[r2SCAN] ZrWC₂ (No. 187): frequency of the lowest Γ-point optical mode (negative values denote imaginary frequencies) = 164.8 cm-1
[SevenNet-l3i5+D3(BJ) (machine-learned potential)] Mg₂HgZnSe₄ (010) (No. 8), 4.2 Å film: surface energy = 0.44 J/m2
[PBEsol] InGa₄P₅ (No. 160): E_f = -0.34 eV/atom
[r2SCAN] SnGeSeTe (Pmc21), sheet, 2 layers (remark: doubtful): E_vac − E_VBM = 4.33 eV
[LDA] PtS₂ (platinum disulfide), 2D sheet: theoretical largest Eg near the Fermi energy = 1.684 eV, theoretical gap between the highest occupied and lowest unoccupied levels = 1.684 eV
[PBEsol] Hf2Pd (I4/mmm) (remark: doubtful: the run may have ended in a false, metastable or unconverged electronic or spin state): DOS near EF (about ±0.2 eV) = 1.611 states/eV per atom, average band velocity magnitude at EF = 2.516 10⁵ m/s
[PBE] CoCuAl₂ (010) (No. 26), 15.3 Å film: surface energy = 1.56 J/m2
[PBEsol] BeCd₂ (No. 15): mass density = 7.703 g cm⁻³, average nearest-neighbour interatomic distance = 2.553 Å, unit cell dimension a = 7.635 Å, lattice constant b = 6.390 Å, unit cell dimension c = 5.152 Å, angle between the a and c axes of the conventional cell = 126.7 °
[PBEsol] rock-salt nickel oxide (110), 7.3 Å film (remark: doubtful: the cells may be in different spin or electronic states, so their differences needn't come from the stated change): DOS near EF (about ±0.2 eV) = 0.801 states/eV per atom, spin polarization near the Fermi level = -21.10 %, largest atomic spin magnetic moment = 1.048 μ_B
[rVV10] Sn₂Pb₂Ge₄SeS₇ (No. 8): V/N = 24.6 Å^3/atom
[PBEsol] ZnSiO₃ (zinc metasilicate) (No. 72): E_f = -2.30 eV/atom [expt.: ZnSiO3 (phase not stated): formation enthalpy = -1260 kJ/mol (298 K)]
[PET-MAD-S 1.6 (machine-learned potential)] TiAl₃C₃ (No. 194), P incorporated on the C sublattice (3-fold site), 1 in 18: substitutional energy = 0.11 eV
[PBEsol] Hg₅SSe₄ (112̄0) (No. 160), 6.5 Å film: average nearest-neighbour interatomic distance = 2.576 Å, film thickness (nucleus to nucleus) = 4.713 Å, shortest interatomic distance = 2.476 Å
[PBE] Mg2Cd2S3Se (Cmmm), I substituting for Se, under -1% of biaxial strain in the (010) plane ({001} on the underlying tetragonal axes), 1 in 4: unit cell dimension a = 7.623 Å, lattice constant b = 11.17 Å, unit cell dimension c = 3.810 Å, average of the 6 shortest interatomic distances from the doping site = 2.949 Å, relative variation of the volume per atom = 1.640 %
[RPBE] TaMoSe4, sheet (remark: doubtful): DOS near EF (about ±0.4 eV) = 0.508 states/eV per atom
[r2SCAN] γ-GaSe (R3m), sheet, 1 layer: E_vac − E_VBM = 6.11 eV [expt.: GaSe (phase not stated): ionisation energy = 5.4 eV]
[HSE06] In5NP3As (Imm2), (010) surface, 4.1 Å film: theoretical bandgap energy = 1.24 eV
[r2SCAN] Ta₂NbC₃ (101̄1) (No. 189), 10.0 Å film: electron work function = 4.73 eV
[rev-vdW-DF2] hcp silver (112̄0) (No. 194), 4.4 Å film: electron work function = 4.58 eV [expt.: Ag (fcc, Fm-3m): work function = 4.31 eV (thermionic)]
[LDA] Y₄SeSTe₄ (No. 44), I incorporated on the Te sublattice (site 1 of 2), 1 in 12 (remark: doubtful: it relaxed to a cell whose proportions differ from the given one's by over 8%): substitutional energy = -0.37 eV
[HSE06@PBE] LiNO₃ (lithium nitrate) (No. 167): theoretical largest Eg near the Fermi energy = 5.247 eV, theoretical gap between the highest occupied and lowest unoccupied levels = 5.247 eV
[PBEsol] Sn₃SiGe₄ (No. 215): V/N = 26.6 Å^3/atom
[HSE06] Al₂PAs (No. 156), neutral As vacancy defect (site 3 of 3), 48-atom cell (remark: doubtful): net spin magnetisation per cell = 0.500 μ_B, largest atomic spin magnetic moment = 0.039 μ_B
[PBEsol] VMnC (100) (No. 119), 3.9 Å film (remark: doubtful): average nearest-neighbour interatomic distance = 1.940 Å, film thickness (nucleus to nucleus) = 2.501 Å, shortest interatomic distance = 1.864 Å
[PET-OMat-S (machine-learned potential)] khatyrkite (Al₂Cu), Ag incorporated on the Cu sublattice, 1 in 8: substitutional energy = 0.75 eV
[PBEsol] Gd₂O₂Se (gadolinium oxyselenide) (No. 139), (101) surface plane, 7.3 Å film: magnetic moment = 2.80 μB per atom
[PBE] HfTiGe₂ (No. 38): DOS near EF (about ±0.2 eV) = 0.464 states/eV per atom, average band velocity magnitude at EF = 4.107 10⁵ m/s
[PBE+D3(BJ)] Mo2S3Se (Pmn21), Sb substituting for Mo (next to 3 S and 3 Se), 25% Sb: unit cell dimension a = 3.220 Å, lattice constant b = 12.30 Å, unit cell dimension c = 5.810 Å, average of the 6 shortest interatomic distances from the doping site = 2.649 Å, relative variation of the volume per atom = 7.075 %
[rev-vdW-DF2] WMoSeTe₃ (No. 156), Cl incorporated on the Se sublattice, 1 in 4: substitutional energy = 0.57 eV
[PET-MAD-S 1.6 (machine-learned potential)] MgIn3Pt4Zn4 (Pmm2): E_f = -0.48 eV/atom
[PW91] CsFeS2 (Imm2), P substituting for S (6-fold site), 1 in 16 (remark: doubtful: it includes the strain energy of another functional's geometry): substitutional energy = 1.54 eV
[PBEsol] Ga₃Al₃PAs₅ (No. 156): theoretical largest Eg near the Fermi energy = 0.675 eV, theoretical gap between the highest occupied and lowest unoccupied levels = 0.675 eV